Calculated properties

HSE06 gives the F_O–W_Hf center in ordered Hf0.5Zr0.5O2 [Pc] (polar orthorhombic phase, Hf and Zr in alternate (001) planes, charge -1, spin 1, on the O site with 2 Hf and 1 Zr at a mean 2.11 Å, about C1 symmetry, nucleus: W with 5 O at 2.05 to 2.25 Å, 1 F at 2.32 Å and 1 Zr at 2.81 Å, part of the defect and with the most spin) (remark: transition-metal guests' couplings missed their lab check; the orbital term is left out, and may be large; the isotropic part lacks core polarization; in a test radical the isotropic part was over 25% off the all-electron value) an anisotropic ¹⁸³W hyperfine coupling constant b (A∥ = a + 2b) of 7.80 MHz.

r2SCAN on HSE06 geometries predicts that a W_i center in wurtzite GaN [P63mc] (charge +1, spin 1/2, about Cs symmetry, nucleus: W with 3 N at 1.81 to 2.16 Å and 4 Ga at 2.34 to 2.71 Å, part of the defect and with the most spin) (remark: transition-metal guests' couplings missed their lab check; the orbital term is left out, and may be large; the isotropic part lacks core polarization; in a test radical the isotropic part was over 25% off the all-electron value) has an anisotropic ¹⁸³W hyperfine coupling constant b (A∥ = a + 2b) of 9.17 MHz.